Calculated properties

When Al migration along the Ti-terminated Ir(111)/TiN(111) coincidence interface (16:13 heterointerface supercell, azimuthal angle 13.9°, misfit strain of 0.8% and 0.8% accommodated in TiN) is calculated with PBEsol (remark: the same calculation in r2SCAN missed its lab check; an idealized interface; metastable, as the host can rebuild around the defect), the migration barrier of the Al_Ir–V_Ir complex in the [-101] direction is 2.69 eV and the migration barrier of the Al_Ir–V_Ir complex in the [1-21] direction is 2.69 eV.